When tetragonal Ca2CoO4 (I4/mmm) is calculated with r²SCAN, the atomic volume is 11 Å³ per atom.

We ran PBEsol, harmonic on cubic GdPd6Ag (Fm-3m) and found that its lowest non-acoustic phonon frequency at Γ using the PBEsol functional (negative values denote imaginary modes) is 74 1/cm, its ω_max(Γ) (PBEsol, no NAC) is 195 1/cm, its lowest phonon frequency at cell-doubling q-points (PBEsol, negative if imaginary) is 58 1/cm, its most negative imaginary-mode wavenumber calculated with the PBEsol functional (0 if none) is 0 1/cm, its highest phonon frequency calculated with PBEsol is 195 1/cm and its mean vibrational frequency calculated with the PBEsol functional is 126 1/cm.

We ran LDA on tetragonal CeIr2Ge2 (P4/nmm) (remark: the magnetic order is undecided) and found that its largest atomic magnetic moment is 0.35 μ_B, its μ_0M is 0.00 T, its abs(P(E_F)) is 0.0 % and its ferromagnetic stabilization energy relative to the lowest competing magnetic order is -2 meV per magnetic atom.

When tetragonal CuB2PS2 (I-4m2) is calculated with r2SCANh, the calculated smallest direct gap is 1.12 eV, the calculated density is 3.74 g/cc and the ΔE vs. competing phases is 86 meV atom⁻¹.

When orthorhombic AcMoO3 (Pnma) (transition: Néel) is calculated with r2SCAN+U fit to orders, the Curie-Weiss temperature from energy mapping is -498 K, the spin-wave bandwidth from exchange constants fitted to magnetic orderings is 83 meV and the spin-wave velocity (total-energy mapping) is 30.4 km s⁻¹.

When cubic Cs2PbHgF6 (Fm-3m) is calculated with r²SCAN, the electronic dielectric permittivity ε_el (r2SCAN meta-GGA) is 2.97.

We ran r²SCAN on orthorhombic V3Cr2OsSi2 (Pmm2) (spin polarization neglected) and found that its atomic volume is 12 Å³ per atom.

When Fe5Be2P (I4/mcm) is calculated with r²SCAN, the net spin moment is 1.5 μ_B/atom.